Within r²SCAN+SOC, a zinc-on-aluminum substitution (ZnAl) in Ba2WAlO6 in Fm-3m (1/4 substitution) is found to have a substitution energy of 2.16 eV.

Within PBE0, Au substituting for V in alpha-V2O5 in Pmmn (1 in 8) is found to have a calculated occupied-unoccupied gap of 1.667 eV, a net magnetic moment of the simulation cell (spin only) of 2 μ_B and a largest atomic spin magnetic moment of 1.093 μ_B.

Within r²SCAN+rVV10, 1T-HfSe2 in P-3m1 is found to have a calculated max. energy gap near E_F of 0.813 eV and a calculated occupied-unoccupied gap of 0.813 eV. Measurements on HfSe2 (P-3m1) find a band gap of 1.1 eV.

Within PET-OMat-S (machine-learned potential), the (0001) surface plane of Cu2Sn3 in P63/mmc (6.3 Å thin film) is found to have a γ_surf of 0.61 J/m^2.

A neutral zirconium vacancy (VZr) in ZrTiZn4 in F-43m (24-site supercell) was studied in v2-sregTM, where its average DOS within approximately ±0.4 eV of the Fermi level equals 0.651 states/eV per atom, its spin polarization near the Fermi level equals -7.70 % and its largest atomic spin magnetic moment equals 0.934 μ_B.

Within PBEsol, TiNb5Ni9 in Cm is found to have an average DOS within approximately ±0.4 eV of the Fermi level of 0.981 states/eV per atom and a ΔE_mix vs. C2/m Ti2Ni3 and C2/m Nb2Ni3 of 0.569 meV atom⁻¹.

Within PBEsol, the (110) surface plane of TaMoNiAl in F-43m (6.5 Å thin film) is found to have a γ_surf of 2.33 J/m^2.

A neutral cesium vacancy (VCs) in CsKS in P4/nmm (24-site supercell) was studied in HSE06 (remark: doubtful: the result may have an error that comes from the set-up or the analysis), where its calculated max. energy gap near E_F equals 3.259 eV.

Within HSE06, a sulfur-on-oxygen substitution (SO) in 2H-CuAlO2 (1/16 substitution) is found to have a calculated max. energy gap near E_F of 3.414 eV and a calculated occupied-unoccupied gap of 3.414 eV.

A film with its surfaces parallel to the (010) planes of TaW2Mo (about 11 Å thick, orientation given in the ordered crystal's axes, with titanium in place of the outermost molybdenum) was studied in MS-PBEl, where its average DOS within approximately ±0.2 eV of the Fermi level equals 0.753 states/eV per atom.

Within BEEF-vdW, an oxygen-on-nitrogen substitution (ON) (next to 3 Ga and 3 In) in Sc3In2GaN6 in P-3m1 (1/18 substitution) (remark: doubtful: it includes the strain energy of another functional's geometry) is found to have a substitution energy of -2.86 eV.

Within LDA, CsAuC2 in P4/mmm (remark: doubtful: it includes the strain energy of another functional's geometry) is found to have a ΔE_f of 0.32 eV atom⁻¹.

Rb2SnBr2Cl4 in I4/mmm was studied in PBEsol (remark: doubtful), where its m_h* (harmonic average over directions) equals 1.214 m_0.

Within HSE06, the (001) surface plane of Ba4AgGe in C2/c (9.2 Å thin film) is found to have a vacuum work function of 2.24 eV.

A neutral iron-on-barium antisite defect (FeBa) in Ba2FeTaO6 in P4/mmm (30-site supercell) was studied in AM05 (remark: not the ground state), where its average DOS within approximately ±0.4 eV of the Fermi level equals 0.315 states/eV per atom, its spin polarization near the Fermi level equals -58.66 %, its net magnetic moment of the simulation cell (spin only) equals 16.88 μ_B and its largest atomic spin magnetic moment equals 3.667 μ_B.

The (110) surface of Sc3RhNi2 in P4/mmm (8.9 Å film) was studied in r²SCAN, where its nearest-neighbor distance averaged over all atoms equals 2.614 Å, its height difference between the highest and lowest nuclei in the film equals 6.873 Å and its separation of the closest pair of atoms equals 2.517 Å.

The (001) surface of Zr2InN in Cmcm (4.6 Å film) was studied in r²SCAN, where its nearest-neighbor distance averaged over all atoms equals 2.422 Å, its height difference between the highest and lowest nuclei in the film equals 2.709 Å and its separation of the closest pair of atoms equals 2.212 Å.

Within r²SCAN+D3(BJ)-ATM, the (111) surface of MoO2 in Fm-3m (8.5 Å film) is found to have a γ_surf of 1.43 J/m^2.

Within optB88-vdW, a neutral native oxygen interstitial (O_{i}) in LiSb3O8 in P21/c (48-site supercell) is found to have a calculated max. energy gap near E_F of 1.167 eV and a calculated occupied-unoccupied gap of 1.167 eV.

The (001) surface plane of CsAuTe in Pmma (21.8 Å thin film) was studied in HSE03+SOC, where its ionisation energy equals 3.67 eV.

Within WC, the (010) surface of La3FeAu in C2/m (5.7 Å film) (remark: doubtful: it includes the strain energy of another functional's geometry) is found to have a γ_surf of 1.05 J/m^2.

Within LDA, the (10-10) surface plane of Sc3Zn4Si2 in P-62m (16.7 Å thin film) is found to have an average DOS within approximately ±0.2 eV of the Fermi level of 0.396 states/eV per atom.

A neutral rhodium-on-gallium antisite defect (RhGa) in LiRh4GaO8 in F-43m (56-atom cell, chemical potentials of the pure elements) was studied in PET-OMat-S (machine-learned potential), where its energy of formation equals 3.48 eV.

The (100) surface of Zr2PdGe2 in P4/mbm (9.9 Å film) was studied in HSE06, where its average DOS within approximately ±0.2 eV of the Fermi level equals 0.509 states/eV per atom.